We ran r2SCAN+rVV10 on a shorted capacitor of polar (Pca21) ZrO2 (001) between Al(111) electrodes (8 cation planes thick, fcc Al strained to fit the film, abrupt single-domain model, polarization counted from cubic fluorite, planes counted from the interface that the polarization points away from) (remark: not checked against measurements; the electrode is strained by up to 6.5%) and found that its layer-projected DOS at the Fermi energy, cation layer 7 is 0.011 per eV per cation and its layer-projected DOS at the Fermi energy, cation layer 8 is 0.24 per eV per cation.